ordered InSbSe0.25S0.25Te2.5 (space group P1) was studied in PBEsol+D3(BJ) (remark: doubtful: it includes the strain energy of another functional's geometry), where its excess enthalpy over a mechanical mixture of Cm In$_2$Sb$_2$SeTe$_5$ and Cm In$_2$Sb$_2$STe$_5$ equals 0.195 meV per atom.